Computed values

Formula  Space group  System  Theory  Remark  N↑ − N↓ in the atom's Voronoi cell [electrons]
zinc-blende SiGe  F-43m  interstitial Cr, an ordered alloy, charge +1, spin 5/2, about Td symmetry, nucleus: Ge with 4 Si at 2.40 to 2.46 Å and 1 Cr at 2.82 Å, 2.82 Å from the atom with the most spin, mean of 6 alike  DD-PBE0 on HSE06 geometries  -  0.055
c-Si  -  pair made of a Ni interstitial defect and Ga on a lattice site, charge 0, spin 1/2, about Cs symmetry, nucleus: Si with 4 Si at 2.34 to 2.46 Å and 1 Ni at 2.36 Å, 2.36 Å from the atom with the most spin, mean of 2 alike  PBEsol on HSE06 geometries  -  0.013
zinc-blende GaAs  F-43m  O on As's site next to interstitial H, charge +1, spin 1/2, about Cs symmetry, nucleus: Ga with 4 As at 2.45 to 2.46 Å, 3.95 Å from the atom with the most spin  DD-PBE0 on HSE06 geometries  this charge is never the stable one  0.022
tetragonal HfSiO4  I4_1/amd  Mn-for-Hf substitution, charge +1, spin 2, about Cs symmetry, nucleus: Hf with 8 O at 2.06 to 2.38 Å, 3.9 Å from the atom with the most spin  r2SCAN on HSE06 geometries  the ground state is unsure  -0.009
monoclinic ZrO2  P2_1/c  pair made of a Ti-for-Zr substitution and a F-for-O substitution, charge -1, spin 1, on the O site with 3 Zr at a mean 2.09 Å, about C1 symmetry, nucleus: O with 3 Zr at 2.12 to 2.20 Å and 1 Ti at 2.29 Å, 2.29 Å from the atom with the most spin  r2SCAN on HSE06 geometries  -  0.023
rutile TiO2  P4_2/mnm  Ir-for-Ti substitution, charge +2, spin 3/2, about D2h symmetry, nucleus: Ti with 6 O at 1.86 to 2.06 Å, 3.06 Å from the atom with the most spin, mean of 2 alike  PBEsol on HSE06 geometries  -  0.011
baddeleyite-type HfO2  -  pair made of a Nb-for-Hf substitution and a Lu-for-Hf substitution, charge -1, spin 1/2, about C1 symmetry, nucleus: Lu with 7 O at 2.15 to 2.34 Å, part of the defect, 3.29 Å from the atom with the most spin  HSE06  -  0.000
bixbyite Y2O3  -  Zr-for-Y substitution, charge 0, spin 1/2, on the Y site with 6 O at a mean 2.28 Å, about C3 symmetry, nucleus: Y with 6 O at 2.25 to 2.33 Å, 3.52 Å from the atom with the most spin, mean of 3 alike  DD-PBE0 on HSE06 geometries  -  0.003